- WSeTe, isolated sheet, 2L, θ = 180°, Te atop Se: rev-vdW-DF2 (remark: doubtful) E_vac − E_CBM 4.68 eV
- WS2, isolated sheet, parallel bilayer, S-on-W stacking: PBE+D3(BJ) (remark: doubtful) E_vac − E_CBM 3.88 eV
- PtO2, sheet, two layers, parallel, O over O: PBE E_vac − E_CBM 5.37 eV
- BiSbSeTe2, isolated sheet, parallel bilayer, Te-on-Bi stacking: PBE+D3(BJ) (remark: doubtful) E_vac − E_CBM 5.03 eV
- CdCl2, isolated sheet, parallel bilayer, Cl-on-Cd stacking: MS2 E_vac − E_CBM 4.00 eV
- Bi2Se2Te, isolated sheet: HSE06@PBE E_vac − E_CBM 4.55 eV
- Bi2S3, isolated sheet, 2L, θ = 0°, S aligned over a deeper S atom: LDA E_vac − E_CBM 5.65 eV
- PbI2, isolated sheet, bilayer, parallel stacking, I over I: r²SCAN+D3(BJ) E_vac − E_CBM 3.70 eV
- Hf2N2IBr, isolated sheet, parallel bilayer, I-on-Hf stacking: r²SCAN+rVV10 (remark: doubtful) E_vac − E_CBM 4.80 eV
- InS, isolated sheet: PBE0@PBE E_vac − E_CBM 3.92 eV
- CdBr2, isolated sheet, parallel bilayer, Br-on-Cd stacking: HSE06 E_vac − E_CBM 3.78 eV
- MoSSe, isolated sheet, 2L, θ = 180°, S atop Se: vdW-DF-C09 (remark: doubtful) E_vac − E_CBM 3.76 eV
- BiSbSe2Te, isolated sheet, parallel bilayer, Se-on-Bi stacking: rVV10 E_vac − E_CBM 5.02 eV
- InTe, sheet, two layers, parallel, Te over Te: HSE06 E_vac − E_CBM 3.73 eV
- GaS, isolated sheet: PBE+D4 E_vac − E_CBM 3.72 eV
- InSe, isolated sheet, 2L, θ = 180°, Se atop In: PBE+D3(BJ) E_vac − E_CBM 4.60 eV
- SnBiSbTe4, isolated sheet, bilayer, 180° twist, Te above subsurface Te: PW91 (remark: doubtful) E_vac − E_CBM 4.33 eV
- PtSSe, isolated sheet, bilayer, parallel stacking, S over S: PBE+D3(BJ) (remark: doubtful) E_vac − E_CBM 4.28 eV
- MoS2, isolated sheet, 2L, θ = 180°, S atop Mo: PBE E_vac − E_CBM 4.22 eV
- MoSTe, isolated sheet: HSEsol (remark: doubtful) E_vac − E_CBM 3.24 eV
- MoSe2, isolated sheet, 2L, θ = 180°, Se atop Mo: PBE E_vac − E_CBM 3.97 eV
- CdF2, isolated sheet, bilayer, 180° twist, F on top of F: SCAN E_vac − E_CBM 5.11 eV
- Bi2SeTe2, sheet, two layers, parallel, Te over Bi: rev-vdW-DF2 (remark: doubtful) E_vac − E_CBM 5.34 eV
- WSSe, sheet, two layers, turned 180°, S over W: r²SCAN+rVV10 (remark: doubtful) E_vac − E_CBM 3.39 eV